First-principles data

r2SCAN gives an In atom (bonded to 5 O; 3.95 Å from the defect) at an O vacancy (charge +2; the missing O was bonded to 2 In, 1 Ga and 1 Zn; nearest metals Zn at 2.3 Å, Ga at 2.3 Å, In at 2.4 Å, In at 2.4 Å and Zn at 3.7 Å) in amorphous InGaZnO4 (cooled at 3 K/ps) (remark: such values missed their lab check, which had only other elements; a learned potential made the glass; the sign means little, as η is near 1) a C_Q(¹¹⁵In) of 208 MHz and an electric field gradient asymmetry parameter of 0.95. r2SCAN gives the P_{i} defect in MoN (Pnma, #62) (competing low-energy geometry, P_N plus the kicked-out N in an off-lattice position, P coordination: 6 Mo + 7 N, d(P–nearest ideal N site) = 0.07 Å) a smallest ħω of the three localized P modes in a rigid host lattice of 54 meV, a ħω_2 of P in the frozen host (ω1 ≤ ω2 ≤ ω3) of 59 meV and a highest vibrational mode energy ħω of P (host atoms fixed) of 61 meV.